Simulation summary

crystal & system & functional & remark & IR band intensity per simulation cell (electric field along the surface normal) [km/mol] \\
\hline
α-cristobalite SiO2(101) surface with 4.9 single silanol groups per nm² & band of the antisymmetric C-H stretch of CH3 bonded to N (the higher in wavenumber of 2 such; one mode per cell) at the reacting site after the step O-HfCl3* + MeNH2 → O-HfCl2(NHMe)* + HCl (earlier: HfCl4 binds at O-H and loses Cl as HCl), 1.6 nm² cell & r2SCAN+rVV10 & not checked against measurements; the product may have lower forms & 14 \\